{"compound": "Ti10Sb6P", "space_group": "P-31m", "method": "r2SCAN meta-GGA", "P 3p orbital occupancy per atom": 3.8, "P 3p-band center vs. EF (occupied states) [eV]": -4.23}
{"compound": "monoclinic Ba2Pt3NbO12", "space_group": "C2", "method": "r2SCAN meta-GGA", "minimum Nb–O interatomic distance [Å]": 1.89, "minimum Pt–O interatomic distance [Å]": 1.92, "minimum Ba–O interatomic distance [Å]": 2.66}
{"compound": "tetragonal BaPdAuGe2", "space_group": "P4/nmm", "method": "r2SCAN meta-GGA", "DOS(EF) (with SOC) [per eV per atom]": 0.50}
{"compound": "monoclinic FeTi2O2(PO4)2", "space_group": "P21/c", "method": "r2SCAN+U", "magnetic moment [Bohr magnetons per atom]": 0.27}
{"compound": "triclinic C12H11BrO4", "space_group": "P-1", "method": "r2SCAN+rVV10", "G [GPa]": 5.6, "Young's modulus E [GPa]": 14.7, "Poisson coefficient": 0.32, "density [g/cc]": 1.85, "bulk modulus under hydrostatic loading [GPa]": 12.6, "A^U": 6.1}
{"compound": "Hf8RuTe6", "space_group": "Pmmn", "method": "r2SCAN meta-GGA", "bulk modulus [GPa]": 65}
{"compound": "tetragonal ScCu2Ge2", "space_group": "I4/mmm", "method": "r2SCAN meta-GGA", "reflectivity (450 nm) [%]": 47, "reflectivity (550 nm) [%]": 53, "reflectivity (633 nm) [%]": 56, "reflectivity (650 nm) [%]": 56}
{"compound": "monoclinic V3CS3", "space_group": "P21/m", "method": "r2SCAN meta-GGA", "minimum V–C interatomic distance [Å]": 2.02, "minimum V–S interatomic distance [Å]": 2.28}
{"compound": "orthorhombic LaMg4Zn2", "space_group": "Cmmm", "method": "r2SCAN meta-GGA", "elastic modulus c44 [GPa]": 40.7, "elastic modulus c55 [GPa]": 35.3, "elastic modulus c66 [GPa]": 38.9}
{"compound": "hexagonal Ca3MnAl3Si2", "space_group": "P-62m", "method": "r2SCAN meta-GGA", "magnitude of the Mn quadrupole coupling constant [MHz]": 26.7, "frequency of the uppermost Mn NQR line [MHz]": 8.01, "main component Vzz of the EFG tensor at Al [×10²¹ V/m²]": -1.90, "aluminum electric field gradient (EFG) asymmetry parameter": 0.43, "magnitude of the Al quadrupole coupling constant [MHz]": 6.72, "frequency of the uppermost Al NQR line [MHz]": 1.95}
{"compound": "orthorhombic HfPd3In2", "space_group": "Cmmm", "method": "r2SCAN meta-GGA", "plasma energy ħω_p [eV]": 3.68, "r.m.s. Fermi speed [×10⁵ m/s]": 5.44, "product of resistivity and mean free path [×10⁻¹⁶ Ω m²]": 21.1, "minimum unscreened plasma frequency [eV]": 2.61, "maximum plasma energy ħω_p [eV]": 4.16, "resistivity–mean free path product along the best axis [×10⁻¹⁶ Ω m²]": 17.2}
{"compound": "hexagonal CaRh6SiSb3", "space_group": "P-6m2", "method": "r2SCAN meta-GGA", "interband part of Im ε(ω) at a photon energy of 0.5 eV": 36, "interband part of Im ε(ω) at a photon energy of 0.75 eV": 29, "interband part of Im ε(ω) at a photon energy of 1 eV": 22, "interband part of Im ε(ω) at a photon energy of 1.25 eV": 26, "interband part of Im ε(ω) at a photon energy of 1.5 eV": 25, "interband part of Im ε(ω) at a photon energy of 2 eV": 19}